Crystal; Space group; System; Method; Calculated min. direct gap [eV]
C₈H₆BrN₃O₂; P1̄, No. 2; +2.4% biaxial strain in (001), no Poisson relaxation; r2SCAN+rVV10; 3.208